At the r²SCAN+rVV10 level, YB (space group Cmcm, no. 63) shows a volume of 18 Å³ per atom.

According to DFT (r2SCAN), KBaPb<sub>2</sub>Hf<sub>2</sub>TiTaS<sub>12</sub> (space group P-1, no. 2) has a volume of 23 Å³ per atom.